DFT results

| Crystal | Symmetry | Functional | Result |
|---|---|---|---|
| S2 Se1 Y4 Zn1 | P2/m, no. 10 | r²SCAN | electrons per atom (filled shells, S 3p) 4.7; band centre from the Fermi level (filled shells, S 3p) -5.11 eV |
| Ba2 Cu6 P3 | P-62m, no. 189 | r²SCAN | electrons per atom (filled shells, Ba 5p) 6.0; band centre from the Fermi level (filled shells, Ba 5p) -13.91 eV; electrons per atom (filled shells, Cu 3d) 9.8; band centre from the Fermi level (filled shells, Cu 3d) -3.15 eV; electrons per atom (filled shells, P 3p) 4.5; band centre from the Fermi level (filled shells, P 3p) -3.36 eV |
| Ca10 O24 P6 Te1 | P-3, no. 147 | r²SCAN | electrons per atom (filled shells, P 3p) 1.0; band centre from the valence band top (filled shells, P 3p) -6.33 eV; electrons per atom (filled shells, O 2p) 5.2; band centre from the valence band top (filled shells, O 2p) -4.02 eV; electrons per atom (filled shells, Te 5s) 1.8; band centre from the valence band top (filled shells, Te 5s) -9.09 eV |
| K2 O4 Rb2 Rh1 | C2/m, no. 12 | r²SCAN | electrons per atom (filled shells, Rb 4p) 5.9; band centre from the valence band top (filled shells, Rb 4p) -10.76 eV; electrons per atom (filled shells, K 3p) 5.9; band centre from the valence band top (filled shells, K 3p) -13.16 eV; electrons per atom (filled shells, Rh 4d) 7.0; band centre from the valence band top (filled shells, Rh 4d) -3.30 eV |
| Mn1 Pd3 Sn1 | C2/c, no. 15 | r²SCAN | electrons per atom (filled shells, Sn 5p) 2.9; band centre from the Fermi level (filled shells, Sn 5p) -3.94 eV |
| La2 Si4 V3 | P21/c, no. 14 | r²SCAN | electrons per atom (filled shells, Si 3p) 3.0; band centre from the Fermi level (filled shells, Si 3p) -2.73 eV |
| Lu2Co3Si5 | C2/c | r²SCAN | electrons per atom (filled shells, Lu 5d) 2.5; band centre from the Fermi level (filled shells, Lu 5d) -3.52 eV; electrons per atom (filled shells, Lu 4f) 14; band centre from the Fermi level (filled shells, Lu 4f) -4.72 eV; electrons per atom (filled shells, Co 3d) 8.0; band centre from the Fermi level (filled shells, Co 3d) -2.19 eV |
| Ca3 Cu8 Ni1 | R-3m, no. 166 | r²SCAN | electrons per atom (filled shells, Ni 3d) 9.1; band centre from the Fermi level (filled shells, Ni 3d) -1.49 eV; electrons per atom (filled shells, Cu 3d) 9.8; band centre from the Fermi level (filled shells, Cu 3d) -3.13 eV |
| Cu2GeS3 | Fdd2 | r²SCAN | electrons per atom (filled shells, Cu 3d) 9.7; band centre from the valence band top (filled shells, Cu 3d) -2.29 eV; electrons per atom (filled shells, Ge 4s) 1.3; band centre from the valence band top (filled shells, Ge 4s) -10.95 eV; electrons per atom (filled shells, Ge 4p) 2.2; electrons per atom (filled shells, S 3p) 4.7 |
| In2 Ni9 W1 | P4/mmm, no. 123 | r²SCAN | electrons per atom (filled shells, W 5d) 5.0; band centre from the Fermi level (filled shells, W 5d) -4.07 eV; electrons per atom (filled shells, Ni 3d) 8.9; band centre from the Fermi level (filled shells, Ni 3d) -2.02 eV; electrons per atom (filled shells, In 5s) 1.3; band centre from the Fermi level (filled shells, In 5s) -6.82 eV |
| AcIO5 | C2/c | r²SCAN | electrons per atom (filled shells, Ac 6d) 1.0; band centre from the valence band top (filled shells, Ac 6d) -2.96 eV; electrons per atom (filled shells, Ac 5f) 0.4; band centre from the valence band top (filled shells, Ac 5f) -2.24 eV; electrons per atom (filled shells, I 5p) 1.4; band centre from the valence band top (filled shells, I 5p) -6.16 eV |
| F6 Hg1 Rb1 Rh1 | P312, no. 149 | r²SCAN | electrons per atom (filled shells, F 2p) 5.6; band centre from the valence band top (filled shells, F 2p) -4.18 eV |
| Rh4CuGa3 | R-3m | r²SCAN | electrons per atom (filled shells, Ga 4p) 2.1; band centre from the Fermi level (filled shells, Ga 4p) -4.20 eV |
| Ga9 Ni4 Sc11 | Cmmm, no. 65 | r²SCAN | electrons per atom (filled shells, Sc 3d) 1.9; band centre from the Fermi level (filled shells, Sc 3d) -1.99 eV; electrons per atom (filled shells, Ni 3d) 8.8; band centre from the Fermi level (filled shells, Ni 3d) -2.34 eV; electrons per atom (filled shells, Ga 4s) 1.2; band centre from the Fermi level (filled shells, Ga 4s) -6.68 eV |
| Mg3Ni2PdIn3 | P-62m | r²SCAN | electrons per atom (filled shells, In 5p) 2.8; band centre from the Fermi level (filled shells, In 5p) -3.19 eV |
| B2 Gd1 Li3 O6 | P21/c, no. 14 | r²SCAN | electrons per atom (filled shells, O 2p) 5.0; band centre from the valence band top (filled shells, O 2p) -2.45 eV |
| C14H20CoN10O8 | P-1, no. 2 | r²SCAN+rVV10 | electrons per atom (filled shells, Co 3d) 7.2; band centre from the valence band top (filled shells, Co 3d) -1.75 eV; electrons per atom (filled shells, C 2p) 2.2; band centre from the valence band top (filled shells, C 2p) -6.82 eV; electrons per atom (filled shells, O 2p) 4.9; band centre from the valence band top (filled shells, O 2p) -5.29 eV |
| Ba1 Cu1 Sc1 Te3 | Cmcm, no. 63 | r²SCAN+rVV10 | electrons per atom (filled shells, Te 5s) 1.8; band centre from the valence band top (filled shells, Te 5s) -11.25 eV; electrons per atom (filled shells, Te 5p) 5.0; band centre from the valence band top (filled shells, Te 5p) -2.88 eV |
| Ag14 Cu1 In1 | Amm2, no. 38 | r²SCAN | electrons per atom (filled shells, Cu 3d) 9.8; band centre from the Fermi level (filled shells, Cu 3d) -2.63 eV; electrons per atom (filled shells, Ag 4d) 9.9; band centre from the Fermi level (filled shells, Ag 4d) -4.86 eV; electrons per atom (filled shells, In 5s) 1.4; band centre from the Fermi level (filled shells, In 5s) -6.16 eV |
| Li1 O6 Sb1 W1 | Pbcn, no. 60 | r²SCAN | electrons per atom (filled shells, O 2p) 4.9; band centre from the valence band top (filled shells, O 2p) -2.27 eV |
| Na4HF3 | Pm-3m | r²SCAN | electrons per atom (filled shells, H 1s) 1.6; band centre from the valence band top (filled shells, H 1s) -0.16 eV; electrons per atom (filled shells, F 2p) 5.8; band centre from the valence band top (filled shells, F 2p) -2.94 eV |
| Ag2 O7 Pu2 | C2/m, no. 12 | r²SCAN+U | electrons per atom (filled shells, O 2p) 4.5; band centre from the valence band top (filled shells, O 2p) -3.22 eV |
| Ga1 Ni3 Sc4 | R-3m, no. 166 | r²SCAN | electrons per atom (filled shells, Ga 4p) 2.8; band centre from the Fermi level (filled shells, Ga 4p) -2.39 eV |
| Cu1 Pt4 Y1 | F-43m, no. 216 | r²SCAN | electrons per atom (filled shells, Y 4d) 2.1; band centre from the Fermi level (filled shells, Y 4d) -2.90 eV; electrons per atom (filled shells, Pt 5d) 9.0; band centre from the Fermi level (filled shells, Pt 5d) -3.36 eV; electrons per atom (filled shells, Cu 3d) 9.8; band centre from the Fermi level (filled shells, Cu 3d) -1.87 eV |
| Au3 Cu1 Sc4 | R-3m, no. 166 | r²SCAN | electrons per atom (filled shells, Sc 3d) 1.9; band centre from the Fermi level (filled shells, Sc 3d) -2.31 eV; electrons per atom (filled shells, Cu 3d) 9.7; band centre from the Fermi level (filled shells, Cu 3d) -3.07 eV; electrons per atom (filled shells, Au 5d) 9.6; band centre from the Fermi level (filled shells, Au 5d) -5.32 eV |
| Fe4Al3Si | P4/mmm | r²SCAN | electrons per atom (filled shells, Fe 3d) 7.0; band centre from the Fermi level (filled shells, Fe 3d) -2.21 eV; electrons per atom (filled shells, Al 3p) 2.4; band centre from the Fermi level (filled shells, Al 3p) -4.19 eV; electrons per atom (filled shells, Si 3p) 2.8; band centre from the Fermi level (filled shells, Si 3p) -5.07 eV |
| CrAmOS2 | C2/m | r²SCAN | electrons per atom (filled shells, O 2p) 4.8; band centre from the valence band top (filled shells, O 2p) -4.34 eV; electrons per atom (filled shells, S 3p) 4.6; band centre from the valence band top (filled shells, S 3p) -3.30 eV |
| Al2 Te2 Y7 | Imm2, no. 44 | r²SCAN | electrons per atom (filled shells, Y 4d) 2.1; band centre from the Fermi level (filled shells, Y 4d) -1.68 eV; electrons per atom (filled shells, Al 3p) 2.6; band centre from the Fermi level (filled shells, Al 3p) -1.52 eV; electrons per atom (filled shells, Te 5s) 1.6; band centre from the Fermi level (filled shells, Te 5s) -12.52 eV |
| Cs4 S3 Zn1 | P21/c, no. 14 | r²SCAN+rVV10 | electrons per atom (filled shells, Cs 5p) 6.0; band centre from the valence band top (filled shells, Cs 5p) -8.13 eV; electrons per atom (filled shells, Zn 3d) 10; band centre from the valence band top (filled shells, Zn 3d) -5.70 eV; electrons per atom (filled shells, S 3p) 5.4; band centre from the valence band top (filled shells, S 3p) -0.76 eV |
| H1 In1 Li2 O8 P2 | P21, no. 4 | r²SCAN | electrons per atom (filled shells, In 5s) 0.5; band centre from the valence band top (filled shells, In 5s) -6.25 eV; electrons per atom (filled shells, In 5p) 0.8; band centre from the valence band top (filled shells, In 5p) -4.66 eV; electrons per atom (filled shells, H 1s) 0.4; band centre from the valence band top (filled shells, H 1s) -7.79 eV |
| CuCdPtO4 | Imma | r²SCAN+U | electrons per atom (filled shells, Cu 3d) 9.2; band centre from the valence band top (filled shells, Cu 3d) -3.55 eV; electrons per atom (filled shells, Cd 4d) 9.9; band centre from the valence band top (filled shells, Cd 4d) -7.50 eV; electrons per atom (filled shells, Pt 5d) 7.6; band centre from the valence band top (filled shells, Pt 5d) -3.68 eV |
| Sc6Zn5Ga | Cmmm | r²SCAN | electrons per atom (filled shells, Sc 3d) 2.1; band centre from the Fermi level (filled shells, Sc 3d) -1.63 eV; electrons per atom (filled shells, Zn 3d) 9.9; band centre from the Fermi level (filled shells, Zn 3d) -7.28 eV; electrons per atom (filled shells, Ga 4s) 1.3; band centre from the Fermi level (filled shells, Ga 4s) -6.58 eV |